DFT results

We ran r2SCAN+rVV10 on a neutral H vacancy in C6H8CoO4 [C2/c] (8f position, fractional coordinates 0.23, 0.2, 0.28, hydrogen-rich environment) and found that its unrelaxed formation energy is 2.34 eV and its change of net moment is -1 μB.

When a neutral Mo vacancy in Mo2FeB2 [P4/mbm] (Mo-rich) is calculated with r²SCAN, the unrelaxed formation energy is 3.40 eV and the change of net moment is 0.0 μB.

We ran r2SCAN+rVV10 on a neutral Ag vacancy in Ag2CdSnSe2S2 [Fmm2] (in the silver-rich limit) and found that its unrelaxed formation energy is 0.96 eV.

When a neutral Mo vacancy in Y2Mo4O15 [P2_1/c] (Wyckoff position 4e at (0.12, 0.1, 0.16), Mo-rich limit) is calculated with r²SCAN, the unrelaxed formation energy is 17.55 eV and the change of net moment is 2 μB.

We ran r²SCAN on a neutral Te vacancy in Sc5Al2Te2 [Cmce] (Te-rich) and found that its unrelaxed formation energy is 4.22 eV and its change of net moment is 0.4 μB.

We ran r²SCAN on a neutral O vacancy in Bi4Ta2O11 [P-1] (2i site at (0.09, 0.61, 0.12), O-rich conditions) and found that its unrelaxed formation energy is 3.66 eV and its change of net moment is 0.0 μB.

When a neutral Ca vacancy in CaCu2Si2 [I4/mmm] (in the calcium-rich limit) is calculated with r²SCAN, the unrelaxed formation energy is 3.97 eV and the change of net moment is 0.0 μB.

We ran r²SCAN on a neutral Se vacancy in La2OSeF2 [R-3m] (in the selenium-rich limit) and found that its unrelaxed formation energy is 5.03 eV and its change of net moment is 0.0 μB.

We ran r²SCAN on a neutral Ga vacancy in Ga8As7N [F-43m] (Wyckoff position 16e at (0.61, 0.61, 0.61), Ga-rich limit) and found that its unrelaxed formation energy is 3.74 eV.

When a neutral Al vacancy in Al6Ge5 [R-3c] (Al-rich) is calculated with r²SCAN, the unrelaxed formation energy is 2.10 eV.

When a neutral Y vacancy in Li2Y5In9 [P4/nmm] (Wyckoff position 2c at (0.25, 0.25, 0.67), Y-rich limit) is calculated with r²SCAN, the unrelaxed formation energy is 2.38 eV.

When a neutral O vacancy in A-site-ordered perovskite CCTO (in the oxygen-rich limit) is calculated with r²SCAN, the unrelaxed formation energy is 4.96 eV.

When a neutral S vacancy in wurtzite-stannite Cu2HgGeS4 (Wyckoff position 2a at (0, 0.34, 0.09), S-rich limit) is calculated with r²SCAN, the unrelaxed formation energy is 2.88 eV and the change of net moment is 0.0 μB.

When a neutral In vacancy in L21 Pd2MnIn (in the indium-rich limit) is calculated with r²SCAN, the unrelaxed formation energy is 2.58 eV and the change of net moment is 0.7 μB.

We ran r²SCAN on a neutral Ba vacancy in BaAgSF [P4/nmm] (in the barium-rich limit) and found that its unrelaxed formation energy is 8.38 eV and its change of net moment is 0.0 μB.

We ran r²SCAN on a neutral Sc vacancy in Sc7Ga2Te2 [Imm2] (site 4d at 0 0.13 0.4, Sc-rich) and found that its unrelaxed formation energy is 1.73 eV and its change of net moment is 2.3 μB.